Computed values

a Si vacancy near the interface of SiO2 on 4H-SiC(1-100), 5.5 Å into the 4H-SiC from interface 1, at a site bonded to 4 C
functional: DFT-HSE06
remark: one site in one model; this method missed its lab check
C-13 Fermi-contact coupling constant of the atom with the highest spin density, charge state -1: 47.9 MHz